{"formula": "ScSb (100)/LiI (100)", "xc": "r2SCAN+rVV10", "remark": "this method failed a lab check: work of separation", "work of separation [J/m²]": 0.683}
{"formula": "I41/amd Sn(110) on Fm-3m Na2S(111)", "xc": "r2SCAN+rVV10 with HSE06 band edges", "remark": "this method failed a lab check: a barrier's change between two metals on one substrate", "electron barrier [eV]": 1.28, "hole barrier [eV]": 2.30}
{"formula": "FePt (100)/tetragonal ZrO2 (100)", "xc": "r2SCAN+rVV10 with HSE06 band edges", "remark": "this method failed a lab check: a barrier's change between two metals on one substrate", "electron barrier [eV]": 1.19, "hole barrier [eV]": 4.50}
{"formula": "MoC (10-10)/ZnSb2O6 (100)", "xc": "r2SCAN+rVV10 with HSE06 band edges", "remark": "this method failed a lab check: a barrier's change between two metals on one substrate", "electron barrier [eV]": -0.270, "hole barrier [eV]": 3.08}